According to DFT (PBEsol), hexagonal HfTiSn (space group P$\bar{6}$2m) has an E$_{f}$ of -0.41 eV atom⁻¹.

According to DFT (r2SCAN), a neutral native Ca interstitial in cubic Rb$_{2}$CaCdF$_{6}$ (space group Fm$\bar{3}$m) (supercell of 40 atoms) has a greatest distance moved by any host atom of 0.665 Å.